Calculated properties

| Formula | Space group | Case | Functional | Result |
|---|---|---|---|---|
| W-Hg compound W₈Hg | No. 139 | - | r²SCAN | density of states within about 0.2 eV of the Fermi level 0.682 states/eV per atom |
| Ti₂TaGe₃ (titanium tantalum germanide) | No. 10 | - | LDA | density of states within about 0.2 eV of the Fermi level 0.736 states/eV per atom |
| Sc-Rh-Au compound ScRhAu₂ | No. 123 | - | r²SCAN | density of states within about 0.2 eV of the Fermi level 0.167 states/eV per atom |
| 2H-tantalum disulfide | No. 194 | ε_biax = +1.5% in the (0001) plane | rSCAN | density of states within about 0.2 eV of the Fermi level 0.811 states/eV per atom |
| Sr-Ag-Ga-Zn compound SrAg₂GaZn | No. 44 | - | r²SCAN | density of states within about 0.2 eV of the Fermi level 0.422 states/eV per atom; Drude plasma energy (mean over directions) 5.114 eV; resistivity times mean free path, ρλ (mean over directions) 14.58 10⁻¹⁶ Ω m² |
| MgNb2Si2 | P4/mbm | on the lattice of MgMo2Si2 | PBEsol | density of states within about 0.2 eV of the Fermi level 0.688 states/eV per atom |
| Cu3Co4Ge2 | P-3m1 | - | LDA | density of states within about 0.2 eV of the Fermi level 0.891 states/eV per atom; spin polarisation near the Fermi level -45.92 %; largest spin moment on one atom 0.733 μB |
| Ga₂AlAsSb₂ | No. 119 | uniaxial [110] strain of -3%, laterally clamped | LDA | density of states within about 0.2 eV of the Fermi level 0.351 states/eV per atom; energy relative to the unstrained cell 8.569 meV/atom; uniaxial stress, positive in tension -4.463 GPa |
| W-Pt compound W₂Pt | No. 140 | - | HSE06 | density of states within about 0.2 eV of the Fermi level 0.409 states/eV per atom |
| Pt-Ag-In compound PtAgIn₆ | No. 187 | - | MS0 | density of states within about 0.2 eV of the Fermi level 0.431 states/eV per atom |
| Ti2Pt | I4/mmm | - | LDA | density of states within about 0.2 eV of the Fermi level 0.631 states/eV per atom; mean Fermi velocity 4.485 10⁵ m/s; Drude plasma energy (mean over directions) 5.068 eV; Drude plasma energy (in the basal plane) 5.411 eV; Drude plasma energy (along c) 4.301 eV; resistivity times mean free path, ρλ (mean over directions) 10.46 10⁻¹⁶ Ω m² |
| LaWO₄ (lanthanum tungsten oxide) | No. 65 | - | TM | density of states within about 0.2 eV of the Fermi level 0.402 states/eV per atom |
| Nb-Pd compound Nb₃Pd₂ | No. 139 | ε_biax = +1.5% in the (001) plane | PBEsol | density of states within about 0.2 eV of the Fermi level 0.803 states/eV per atom; energy relative to the unstrained cell 8.041 meV/atom; mean in-plane stress, positive in tension 5.187 GPa |
| Li2PtSn | F-43m | - | vdW-DF2 | density of states within about 0.2 eV of the Fermi level 0.372 states/eV per atom; mean Fermi velocity 8.621 10⁵ m/s; Drude plasma energy (mean over directions) 6.517 eV; resistivity times mean free path, ρλ (mean over directions) 10.19 10⁻¹⁶ Ω m² |
| trigonal BaSi2 | P-3m1 | +0.75% biaxial strain in the (0001) plane | WC | density of states within about 0.2 eV of the Fermi level 0.340 states/eV per atom; mean Fermi velocity 5.628 10⁵ m/s |
| Ag-Nb-Mo-Al compound AgNbMoAl | No. 99 | - | AM05 | density of states within about 0.2 eV of the Fermi level 0.819 states/eV per atom; mean Fermi velocity 3.086 10⁵ m/s |